DFT results

r²SCAN run on K2SnP2 (Ibam, #72), gap: HSE06, wavelength: 589, thickness: 500 finished: theoretical E_P at the smallest direct gap = 0.04 eV
r2SCAN+rVV10 run on Sn6SiO8 (F-43m, #216) finished: theoretical E_P at the smallest direct gap = 0.01 eV
r²SCAN run on Sb12B2O21 (P1, #1) finished: theoretical E_P at the smallest direct gap = 0.31 eV
r2SCAN+D4 run on W2O5Cl2 (Cmm2) finished: theoretical E_P at the smallest direct gap = 1.49 eV
r2SCAN+rVV10 run on Ba(N3)Cl (P21/m, #11), gap: HSE06, wavelength: 589, thickness: 500 finished: theoretical E_P at the smallest direct gap = 1.26 eV
r2SCAN+rVV10 run on NaInSe2 (R-3m, #166) finished: theoretical E_P at the smallest direct gap = 0.00 eV
r2SCAN+rVV10 run on Ba2CdI3Br3 (P31m, #157), gap: HSE06, wavelength: 589, thickness: 500 finished: theoretical E_P at the smallest direct gap = 0.76 eV
r²SCAN run on BaAcAgO3 (Pmmn, #59) finished: theoretical E_P at the smallest direct gap = 0.29 eV
r²SCAN run on Ca(N3)2 (Ccce, #68), gap: HSE06, wavelength: 546, thickness: 500 finished: theoretical E_P at the smallest direct gap = 0.06 eV
r²SCAN run on ordered Rb0.5K0.5Br3 (P2/m, #10) finished: theoretical E_P at the smallest direct gap = 0.01 eV
r2SCAN+rVV10 run on hexagonal La2O2S (P-3m1), gap: HSE06, wavelength: 532, thickness: 500 finished: theoretical E_P at the smallest direct gap = 0.05 eV
r2SCAN+rVV10 run on CsNbSe2S (Cmc21, #36) finished: theoretical E_P at the smallest direct gap = 0.00 eV
r2SCAN+rVV10 run on SrCaSi (Pnma) finished: theoretical E_P at the smallest direct gap = 2.04 eV, theoretical energy of the absorption threshold above the fundamental gap = 0.06 eV
r2SCAN+rVV10 run on K3BAs2 (C2/c) finished: theoretical E_P at the smallest direct gap = 0.00 eV
r2SCAN+rVV10 run on Li2SiAs2 (I-42d, #122) finished: theoretical E_P at the smallest direct gap = 0.00 eV
r2SCAN+rVV10 run on chalcopyrite MgSnP2 finished: theoretical E_P at the smallest direct gap = 3.63 eV, theoretical energy of the absorption threshold above the fundamental gap = 0.11 eV
GGA-PBEsol run on Ba2SrUO6 (R-3, #148), gap: HSE06, wavelength: 589, thickness: 500 finished: theoretical E_P at the smallest direct gap = 0.00 eV
r²SCAN run on scheelite-type CaZnF4 finished: theoretical E_P at the smallest direct gap = 1.11 eV
r2SCAN+D4 run on (PCl4)(TeCl5) (P4/n, #85) finished: theoretical E_P at the smallest direct gap = 0.00 eV
r²SCAN run on AgNbMoO6 (Cm, #8) finished: theoretical E_P at the smallest direct gap = 0.05 eV
r²SCAN run on ordered ZrSe1.5S0.5 (R-3m, #166) finished: theoretical E_P at the smallest direct gap = 0.20 eV, theoretical energy of the absorption threshold above the fundamental gap = 0.27 eV
r2SCAN+rVV10 run on In2TeSe2 (I41md, #109) finished: theoretical E_P at the smallest direct gap = 5.11 eV, theoretical energy of the absorption threshold above the fundamental gap = 0.06 eV
r²SCAN run on SrGaSbO (R3m) finished: theoretical E_P at the smallest direct gap = 13.79 eV, theoretical energy of the absorption threshold above the fundamental gap = 0.10 eV
r2SCAN+rVV10 run on KBaAs (F-43m) finished: theoretical E_P at the smallest direct gap = 0.04 eV
r²SCAN run on CsK2Sb (Fm-3m, #225) finished: theoretical E_P at the smallest direct gap = 7.06 eV
r2SCAN+rVV10 run on SrInCl3 (Cmc21) finished: theoretical E_P at the smallest direct gap = 0.02 eV
r²SCAN run on BaCdSbH (Pmn21, #31) finished: theoretical E_P at the smallest direct gap = 4.43 eV, theoretical energy of the absorption threshold above the fundamental gap = 0.32 eV
r2SCAN+rVV10 run on Sn2SeI2 (R-3m) finished: theoretical E_P at the smallest direct gap = 0.61 eV, theoretical energy of the absorption threshold above the fundamental gap = 0.66 eV
r2SCAN+rVV10 run on GeAsTe3 (R-3, #148) finished: theoretical E_P at the smallest direct gap = 0.98 eV, theoretical energy of the absorption threshold above the fundamental gap = 0.39 eV
r2SCAN+rVV10 run on Tc4O11F6 (P-1, #2) finished: theoretical E_P at the smallest direct gap = 0.00 eV
r²SCAN run on K3B6O10Cl (R3m, #160), gap: HSE06, wavelength: 532, thickness: 500 finished: theoretical E_P at the smallest direct gap = 0.87 eV
r²SCAN run on Ge3As2Te6 (R-3m, #166) finished: theoretical E_P at the smallest direct gap = 6.75 eV, theoretical energy of the absorption threshold above the fundamental gap = 0.17 eV